Calculated properties

Na2BeGeSe3S in P1, +1.5% biaxial strain in the (001) plane, other dimensions held by r²SCAN -> average nearest-neighbor distance 2.365 Å, shortest Na–neighbor distance in the first coordination shell 2.813 Å, first-shell Na bond distance (max.) 3.024 Å
RbYIn2F6 in R3 by GGA-PBEsol -> average nearest-neighbor distance 2.289 Å, lattice parameter a 6.702 Å, average distance from the F site to the atoms in its nearest-neighbour shell 2.180 Å
SrPbTe2 in R-3m, rhombohedral, fixed SrCaTe2 cell by r²SCAN -> average nearest-neighbor distance 3.265 Å, mean distance d_avg of the 6 nearest atoms from the Pb site 3.254 Å
bismuth orthovanadate in C2/m, monoclinic, fixed InVO4 cell by HSE06 -> average nearest-neighbor distance 1.758 Å, mean distance d_avg of the 6 nearest atoms from the Bi site 2.347 Å